{"formula": "La3Au4", "sg": "R-3, #148", "xc": "SevenNet-0 (machine-learned potential)", "volume [Å^3/atom]": 26.1}
{"formula": "MnFePt2", "sg": "I-4m2, #119", "xc": "PBEsol", "remark": "not the ground state", "DOS within ~0.2 eV of EF [states/eV per atom]": 0.821, "average vF [10⁵ m/s]": 2.995, "spin polarisation of the electronic states near the Fermi level [%]": -20.73, "highest spin moment of any atom [μ_B]": 3.466}
{"formula": "LaScO3", "sg": "P3m1, #156", "xc": "revTPSS", "remark": "doubtful: it includes the strain energy of another functional's geometry", "formation energy [eV atom⁻¹]": -3.35}
{"formula": "LiV4Fe3O12", "sg": "R-3", "xc": "r²SCAN", "highest spin moment of any atom [μ_B]": 3.570}